DFT results

SiO2(101) (α-cristobalite, 4.9 single silanols/nm²), reaction O-GaEt(OH)* + H2O → O-Ga(OH)2* + C2H6 (co-reactant's ligand exchange; following O-H* + GaEt3 → O-GaEt2* + C2H6 and then O-GaEt2* + H2O → O-GaEt(OH)* + C2H6; the grafted Ga is bonded to one O and one OH of the surface), computational cell spanning 1.63 nm^2
functional: transition-state theory on HSE06-D3(BJ)//r2SCAN+rVV10 with a ωB97M-V cluster correction
remark: r2SCAN+rVV10 missed its lab check on barriers; a higher saddle may lie on the way
base-10 logarithm of the forward reaction rate constant (s⁻¹) from the adsorbed complex at 400 °C: -1.1